DFT results

r2SCAN+rVV10 gives tetragonal MnSn₄Te₅ (110) [I4] (6.9 Å film) (remark: not the ground state) an ionization potential of 4.48 eV.
DSH predicts that S on the O site (S_O) in tetragonal La₂Cd₂PSbO₂ [P4mm] (1 in 8) has a calculated widest gap near the Fermi level of 1.375 eV and a calculated gap between filled and empty levels of 1.375 eV.
hybrid DFT (HSE06) gives tetragonal Cd₂Hg₂ZnS₅ (100) [I-4m2] (8.1 Å film) a surface energy of 0.31 J/m2.
DFT (LDA) predicts that hexagonal MoVSe₄ [P-6m2] has a density of states within about 0.4 eV of the Fermi level of 0.304 states/eV per atom, a spin polarisation near the Fermi level of -19.54 % and a largest spin moment on one atom of 1.111 μB.
rev-vdW-DF2 gives monoclinic In₂Al₂Se₃Te [Pm] a volume of 28.8 Å³/atom.
DFT (r2SCAN) predicts that a neutral O vacancy in Cs3OsO4 [I4/mmm] (32-atom cell) has a mean outward shift of the defect site's first shell of neighbours of 0.357 Å and a largest shift of a host atom of 0.556 Å.
DFT-PBEsol predicts that monoclinic TiMo₃W₂PtAl [Pm] has a bulk modulus of 252 GPa.
DFT (r2SCAN) predicts that Sc on the Ni site (Sc_Ni) in ilmenite nickel titanate (1 in 8) (remark: not the ground state) has a net spin moment of the cell of 13 μB and a largest spin moment on one atom of 1.632 μB.
PET-OMat-S (machine-learned potential) gives a neutral vacancy on the Ca sublattice (V_Ca) in orthorhombic Sr₂CaGa₂Ge₂ [Immm] (35-atom cell, from the pure elements) a formation energy of 2.22 eV.
optB88-vdW gives tetragonal Rh₅AgIn₄ (101) [P4/mmm] (12.5 Å film) (remark: doubtful: it includes the strain energy of another functional's geometry) a surface energy of 1.87 J/m2.
hybrid DFT (HSE06) gives monoclinic Hg₂ZnTe₃ (010) [Cc] (6.8 Å film) a calculated smallest direct gap of 1.685 eV.
hybrid DFT (HSE06) predicts that orthorhombic K₂PtSb₂ [Cmcm] has a calculated smallest direct gap of 1.132 eV.
rMS-RPBEl gives monoclinic SrPt₂SnAs (100) [P2₁/m] (9.1 Å film) (remark: doubtful: it includes the strain energy of another functional's geometry) a surface energy of 0.67 J/m2.
hybrid DFT (HSE06) predicts that the (11-20) surface of HgInPSe [R3m] (10.5 Å film) has an electron affinity of 4.31 eV.
hybrid DFT (HSE06) gives Se on the O site (Se_O) (site 7 of 8) in triclinic SrZrP₂O₈ [P-1] (1 in 32) a substitution energy of 4.45 eV.
r2SCAN+SOC predicts that the (110) surface of Y3Cu [P4/mmm] (4.9 Å film) has a density of states within about 0.2 eV of the Fermi level of 1.470 states/eV per atom.
r2SCAN+rVV10+SOC gives a neutral vacancy on the Ir sublattice (V_Ir) in tetragonal Sc₄IrZn₃ [P4/mmm] (32-atom cell, from the pure elements) a formation energy of 3.01 eV.
PBEsol+DMFT predicts that monoclinic Mn₂Fe₉Pt [P2/m] has a largest lasting moment of a d shell in the paramagnet of 2.101 μB and a largest instantaneous moment of a d shell of 2.775 μB.
SCAN+rVV10 predicts that the (10-10) surface of Ca3ZnAl3Sn2 [P-62m] (18.8 Å film) has a density of states within about 0.2 eV of the Fermi level of 0.401 states/eV per atom.
rev-vdW-DF2 predicts that triclinic Al₂SnSi₃O₁₁ [P1] (remark: doubtful) has a hole mass (harmonic mean over directions) of 3.741 m_e.
DFT (r2SCAN) gives tetragonal CaLa₂O₂ (100) [I4/mmm] (8.2 Å film) a mean distance to the nearest neighbour of 2.554 Å, a distance between the film's outermost nuclei of 6.272 Å and a shortest distance between two atoms of 2.282 Å.
rev-vdW-DF2 gives Ta on the Nb site (Ta_Nb) in tetragonal TiNbAl₂ [P4/mmm] (1 in 8) a density of states within about 0.4 eV of the Fermi level of 0.630 states/eV per atom.
DFT-PBEsol gives Li substituting for Mn in CsMnAs [P4/nmm] (1 in 8) a largest spin moment on one atom of 3.348 μB.
PET-OMat-S (machine-learned potential) gives trigonal MgZn₂O₃ (11-20) [P-3m1] (7.5 Å film) a surface energy of 1.62 J/m2.